Relaxed structures from a DFT study of these cases:
- atomic P on the Si-terminated IrSi(011) surface; axes b < a < c, 1.3 P atoms/nm²
- subsurface interstitial P under the Si-terminated IrSi(011) surface; axes b < a < c, 1.3 P atoms/nm²
- inward diffusion of P at the Si-terminated IrSi(011) surface; axes b < a < c, 1.3 P atoms/nm²
- outward diffusion of P at the Si-terminated IrSi(011) surface; axes b < a < c, 1.3 P atoms/nm²
- the transition state for diffusion of P into the Si-terminated IrSi(011) surface; axes b < a < c, 1.3 P atoms/nm²

They can include metastable forms, forms that only their symmetry keeps from distorting, and reference structures, such as a clean host or a free molecule. Many lattices were held, and may come from another functional. Learned potentials proposed many of the starting structures, and made any amorphous part.

A slab (32 Ir, 1 P and 32 Si atoms), relaxed in rev-vdW-DF2 with the first 20 atoms held:
65
Lattice="9.0045 0 0 -2.1388 8.7468 0 0 0 24.1" pbc="T T F"
Si 1.628 0.965 5.5
Si 7.384 2.563 5.5
Si 5.061 5.339 5.5
Si 1.812 6.936 5.5
Ir 3.87 0.513 6.288
Ir 8.356 0.492 6.288
Ir 2.784 4.865 6.288
Ir 7.303 4.887 6.288
Ir 0.675 2.987 6.55
Ir 5.194 3.008 6.55
Ir -0.377 7.381 6.55
Ir 4.108 7.36 6.55
Si 6.166 0.937 7.338
Si 2.918 2.535 7.338
Si 0.594 5.311 7.338
Si 6.351 6.908 7.338
Si 2.835 0.018 8.418
Si 8.591 1.615 8.418
Si 6.268 4.391 8.418
Si 3.02 5.989 8.418
Ir -0.492 3.925 9.238
Ir 3.995 3.917 9.231
Ir -1.563 8.281 9.228
Ir 2.951 8.301 9.242
Ir 1.898 2.023 9.448
Ir 5.33 6.401 9.441
Ir 6.396 2.066 9.46
Ir 0.835 6.419 9.483
Si 1.802 4.333 10.236
Si 5.264 8.742 10.233
Si 4.137 1.594 10.27
Si -1.446 5.951 10.269
Si 1.873 7.803 11.334
Si 0.824 0.632 11.354
Si 7.465 3.429 11.353
Si 4.247 5 11.351
Ir 4.143 7.357 12.018
Ir 0.717 2.98 12.09
Ir 5.218 2.967 12.238
Ir -0.339 7.316 12.202
Ir 3.112 1.099 12.389
Ir 7.648 1.063 12.374
Ir 2.025 5.476 12.386
Ir 6.528 5.46 12.396
Si 5.359 0.609 13.127
Si -0.221 5.005 13.181
Si 6.443 7.749 13.213
Si 2.972 3.421 13.258
Si 3.233 6.721 14.147
Si -0.242 2.364 14.258
Si 0.046 8.401 14.283
Si 5.481 4.117 14.353
Ir 6.422 1.905 14.945
Ir 2.118 1.977 15.103
Ir 5.494 6.38 15.124
Ir 7.785 4.449 15.222
Ir 0.036 0.072 15.284
Ir 2.201 8.722 15.275
Ir 3.182 4.619 15.434
Si 4.559 8.435 15.773
Si 4.3 2.446 15.918
Si 0.896 3.715 16.032
Si -1.423 6.709 16.202
P 2.217 6.729 16.439
Ir 0.431 5.693 17.079

A slab (32 Ir, 1 P and 32 Si atoms), relaxed in rev-vdW-DF2 with the first 20 atoms held:
65
Lattice="9.0045 0 0 -2.1388 8.7468 0 0 0 24.1" pbc="T T F"
Si 1.628 0.965 5.5
Si 7.384 2.563 5.5
Si 5.061 5.339 5.5
Si 1.812 6.936 5.5
Ir 3.87 0.513 6.288
Ir 8.356 0.492 6.288
Ir 2.784 4.865 6.288
Ir 7.303 4.887 6.288
Ir 0.675 2.987 6.55
Ir 5.194 3.008 6.55
Ir -0.377 7.381 6.55
Ir 4.108 7.36 6.55
Si 6.166 0.937 7.338
Si 2.918 2.535 7.338
Si 0.594 5.311 7.338
Si 6.351 6.908 7.338
Si 2.835 0.018 8.418
Si 8.591 1.615 8.418
Si 6.268 4.391 8.418
Si 3.02 5.989 8.418
Ir -0.489 3.929 9.212
Ir 3.984 3.934 9.204
Ir -1.563 8.307 9.217
Ir 2.963 8.297 9.213
Ir 6.389 2.072 9.435
Ir 5.358 6.402 9.44
Ir 1.912 2.031 9.476
Ir 0.812 6.436 9.465
Si 7.418 0.011 10.267
Si 4.149 1.592 10.281
Si 1.791 4.344 10.312
Si -1.429 5.951 10.287
Si 7.575 3.302 11.332
Si 4.319 4.903 11.345
Si 1.944 7.738 11.29
Si 0.9 0.518 11.375
Ir 4.189 7.27 11.989
Ir 0.793 2.856 12.238
Ir 5.337 2.878 12.261
Ir -0.206 7.193 12.344
Ir 3.185 1.008 12.431
Ir 6.591 5.402 12.401
Ir 7.755 0.938 12.461
Ir 2.124 5.351 12.541
Si 5.464 0.534 13.132
Si -0.292 4.735 13.242
Si 3.107 3.275 13.283
Si 6.442 7.607 13.336
Si 3.652 6.663 14.2
P 1.286 6.636 14.314
Si -0.109 8.557 14.316
Si -0.166 2.296 14.44
Si 5.701 3.99 14.424
Ir 6.515 1.763 15.068
Ir 2.185 1.951 15.218
Ir 2.28 8.617 15.177
Ir 3.422 4.465 15.294
Ir 8.979 0.024 15.388
Ir 7.928 4.335 15.421
Ir 5.656 6.236 15.351
Si 4.403 2.347 15.939
Si 4.506 8.253 16.004
Si 1.1 3.756 16.182
Si -1.256 6.736 16.326
Ir 0.938 6.052 16.38

A slab (32 Ir, 1 P and 32 Si atoms), relaxed in rev-vdW-DF2 with the first 20 atoms held:
65
Lattice="9.0045 0 0 -2.1388 8.7468 0 0 0 24.1" pbc="T T F"
Si 1.628 0.965 5.5
Si 7.384 2.563 5.5
Si 5.061 5.339 5.5
Si 1.812 6.936 5.5
Ir 3.87 0.513 6.288
Ir 8.356 0.492 6.288
Ir 2.784 4.865 6.288
Ir 7.303 4.887 6.288
Ir 0.675 2.987 6.55
Ir 5.194 3.008 6.55
Ir -0.377 7.381 6.55
Ir 4.108 7.36 6.55
Si 6.166 0.937 7.338
Si 2.918 2.535 7.338
Si 0.594 5.311 7.338
Si 6.351 6.908 7.338
Si 2.835 0.018 8.418
Si 8.591 1.615 8.418
Si 6.268 4.391 8.418
Si 3.02 5.989 8.418
Ir -0.482 3.917 9.23
Ir 4.018 3.891 9.163
Ir -1.562 8.276 9.232
Ir 2.923 8.319 9.192
Ir 1.887 2.041 9.449
Ir 5.295 6.424 9.449
Ir 6.414 2.035 9.542
Ir 0.855 6.41 9.49
Si 4.135 1.61 10.276
Si 1.816 4.335 10.277
Si -1.429 5.976 10.28
Si 5.23 8.685 10.28
Si 4.281 5.015 11.179
Si 0.888 0.636 11.335
Si 7.445 3.456 11.319
Si 2.061 7.75 11.335
Ir 0.713 2.926 12.081
Ir -0.204 7.453 12.21
Ir 4.254 7.216 12.298
Ir 7.572 1.082 12.38
Ir 2.055 5.423 12.44
Ir 6.7 5.457 12.417
Ir 3.467 1.214 12.53
P 5.645 2.281 13.044
Si 6.555 7.794 13.193
Ir 4.482 4.11 13.287
Si -0.196 4.934 13.301
Si 5.299 0.067 13.564
Si 2.367 3.135 13.708
Si -0.171 2.129 14.398
Si 3.163 6.332 14.536
Si 0.07 8.115 14.487
Ir 5.477 6.08 14.976
Ir 6.496 1.567 15.173
Ir 0.96 5.919 15.269
Ir 2.017 1.609 15.449
Ir 7.879 4.132 15.419
Ir 6.758 8.573 15.4
Si 5.595 3.771 15.558
Ir 2.254 8.405 15.636
Ir 3.252 4.122 15.784
Si -1.247 6.507 15.919
Si 4.554 7.988 16.094
Si 4.225 1.926 16.284
Si 0.971 3.645 16.307

A slab (32 Ir, 1 P and 32 Si atoms), relaxed in rev-vdW-DF2 with the first 20 atoms held:
65
Lattice="9.0045 0 0 -2.1388 8.7468 0 0 0 24.1" pbc="T T F"
Si 1.628 0.965 5.5
Si 7.384 2.563 5.5
Si 5.061 5.339 5.5
Si 1.812 6.936 5.5
Ir 3.87 0.513 6.288
Ir 8.356 0.492 6.288
Ir 2.784 4.865 6.288
Ir 7.303 4.887 6.288
Ir 0.675 2.987 6.55
Ir 5.194 3.008 6.55
Ir -0.377 7.381 6.55
Ir 4.108 7.36 6.55
Si 6.166 0.937 7.338
Si 2.918 2.535 7.338
Si 0.594 5.311 7.338
Si 6.351 6.908 7.338
Si 2.835 0.018 8.418
Si 8.591 1.615 8.418
Si 6.268 4.391 8.418
Si 3.02 5.989 8.418
Ir -0.484 3.916 9.214
Ir 4.015 3.896 9.158
Ir 2.922 8.314 9.224
Ir -1.582 8.278 9.252
Ir 1.893 2.024 9.438
Ir 5.306 6.419 9.431
Ir 6.403 2.038 9.52
Ir 0.851 6.392 9.506
Si 1.838 4.315 10.232
Si 4.159 1.667 10.338
Si 7.539 5.941 10.299
Si 5.223 8.713 10.311
Si 4.269 5.023 11.21
Si 0.847 0.65 11.342
Si 7.457 3.383 11.272
Si 1.975 7.811 11.35
Ir 0.746 2.958 12.018
Ir 4.259 7.307 12.191
Ir -0.323 7.383 12.152
Ir 2.055 5.522 12.322
Ir 3.284 1.163 12.447
Ir 7.532 1.176 12.515
Ir 6.638 5.321 12.477
Ir 4.387 3.93 13.222
Si -0.13 4.949 13.217
Si 6.485 7.729 13.16
Si 5.322 0.397 13.363
P 6.369 3.045 13.606
Si 2.329 3.044 13.704
Si -0.144 2.049 14.441
Si 3.149 6.313 14.376
Si 0.021 8.094 14.424
Ir 5.39 5.933 15.013
Ir 0.925 5.887 15.193
Ir 7.782 4.075 15.309
Ir 6.496 1.539 15.379
Ir 2.24 8.402 15.419
Ir 6.717 8.476 15.366
Ir 1.971 1.579 15.483
Ir 3.262 4.111 15.765
Si -1.256 6.455 15.873
Si 4.262 1.969 15.987
Si 4.477 7.904 15.978
Si 0.957 3.663 16.268
Si 5.63 3.971 16.399
